DFT results

Q: What does optB88-vdW//rev-vdW-DF2 give for CH3C(O)CC(CH)O adsorbed on Mo(110) (remark: the same calculation in rev-vdW-DF2 missed its lab check)?
A: The formation energy (against CH4(g), H2O(g) and H2(g)) is 3.41 eV.

Q: What does LAK on r²SCAN geometries give for an O atom (bonded to 1 In, 1 Ga and 1 Zn; 3.31 Å from the defect) at interstitial H (charge -1; as H on metal; nearest metals Zn at 1.6 Å, Zn at 1.8 Å, Ga at 3.0 Å, Zn at 3.4 Å and Zn at 3.4 Å) in amorphous InGaZnO4 cooled from the melt at 3 K/ps (remark: such values missed their lab check; a learned potential made the glass; usually not the lowest form at this charge; includes a lasting rearrangement of the glass)?
A: The quadrupole coupling C_Q of ¹⁷O is 4.09 MHz.

Task: estimate the r²SCAN-D4//ωB97X-D3(BJ) result for the gas-phase dissociative electron attachment e⁻ + SiCl2(PMe3) → SiCl2⁻ + PMe3 (remark: not checked against measurements).
Answer: thermochemical threshold energy at 0 K -0.12 eV

Task: estimate the ωB97X-D3(BJ) result for the reactant complex (RC) for HF + Si(OH)(OSiH3)3 → H2O + SiF(OSiH3)3 in the gas phase (singlet; second reactant: a molecular model of a lone silanol; surface modeled: silica).
Answer: entropy at 298 K and 1 bar relative to the separated reactants -141.6 J/(mol K) and total Hirshfeld charge on the first reactant's atoms -0.04 e

Task: estimate the HSE06 + Boltzmann transport with a constant mean free path result for CaNi2Si in #194 (r2SCAN structure) (remark: the same calculation in r2SCAN missed its lab check; so anisotropic that a polycrystal's value can lie far from the mean).
Answer: ordinary weak-field Hall coefficient at 295 K (negative if electron-like) (field along a) -2.84 ×10⁻¹⁰ m³/C, ordinary weak-field Hall coefficient at 295 K (negative if electron-like) (field along c) 1.55 ×10⁻¹⁰ m³/C and ordinary weak-field Hall coefficient at 295 K (negative if electron-like) (averaged over directions) -1.38 ×10⁻¹⁰ m³/C

Q: What does harmonic transition-state theory on optB88-vdW//rev-vdW-DF2 give for H* + RuH2(PF3)4* → H2* + RuH(PF3)4* on Ru/Si-terminated CsCl-type RuSi(110) (remark: the same calculation in rev-vdW-DF2 missed its lab check on barriers; only an estimate, as no saddle converged)?
A: The log10 of the forward rate constant in s⁻¹ (200 °C, per site at unit coverages) is 8.8, the log10 of the forward rate constant in s⁻¹ (300 °C, per site at unit coverages) is 9.5, the log10 of the forward rate constant in s⁻¹ (400 °C, per site at unit coverages) is 10.0 and the log10 of the backward rate constant in s⁻¹ (300 °C, per site at unit coverages) is 10.0.

Q: What does ωB97M-V//r²SCAN+rVV10 give for the reaction O-H* + Hf(NMe2)4 → O-Hf(NMe2)3* + HNMe2 (Hf(NMe2)4 = tetrakis(dimethylamido)hafnium) at a full inhibitor layer of acetylacetone (enol) (bound by Hacac + OH* → C5H7O2* + H2O; 3.6 per nm²), less one molecule per cell, on amorphous Al2O3 with 7.2 OH/nm² (1.11 nm² cell) (remark: not checked against measurements; one patch of a glass that a learned potential made; the slab has a lower form)?
A: The reaction energy (from the separated reactants to the adsorbed products) is -0.18 eV.

Q: What does B2GP-PLYP-D3(BJ)//ωB97X-D3(BJ) give for the dissociative attachment process e + MnI3 → I + MnI2⁻ in the gas phase (remark: not checked against measurements; spin-contaminated)?
A: The thermochemical threshold energy at 0 K is -0.64 eV.

Q: What does HSE06 hybrid DFT give for Fe on Zr's site in monoclinic ZrO2 in P21/c (charge +2, spin 3, about C1 symmetry, nucleus: O with 1 Fe at 1.85 Å and 2 Zr at 2.11 Å, 1.85 Å from the atom with the most spin)?
A: The net p spin on the atom (in its PAW sphere) is -0.013 electrons.

Task: estimate the ωB97M-V//r²SCAN+rVV10 result for the reaction C2H7ClNSi* + H* → C2H8ClNSi at a full inhibitor layer of dichlorodimethylsilane (bound by SiMe2Cl2 + H* → SiC2H6Cl* + HCl; 2.6 per nm²) on a-Si3N4 with an areal density of 4.3 per nm² for NH2 and 4.3 per nm² for NH (1.16 nm² cell) (remark: r2SCAN+rVV10 missed its lab check on layers' densities and losses; its edge-sharing tetrahedra may be unusually reactive; one patch of a glass that a learned potential made; the slab has a lower form).
Answer: reaction energy (to the separated products) 3.75 eV

Task: estimate the HSE06 on r²SCAN geometries result for Fe on Si's site at the perfect screw dislocation in Si in Fd-3m (Burgers vector 1/2⟨110⟩, line along ⟨110⟩, core structure: glide set, reconstructed with a double period, one defect per 15.4 Å of line) (remark: the same calculation in r2SCAN missed its lab check).
Answer: binding energy to the dislocation (positive if they attract, Fermi level 0.22 eV above the valence band) 1.47 eV and binding energy to the dislocation (positive if they attract, Fermi level 0.95 eV above the valence band) 1.07 eV

Q: What does rev-vdW-DF2 give for Ni(dmap) adsorbed on Ni-terminated δ-Ni2Si(100) (axes b < a < c) (dmap: 1-dimethylamino-2-propoxide)?
A: The Ni-N bond length within the adsorbate is 2.05 Å and the C-N bond length within the adsorbate is 1.49 Å.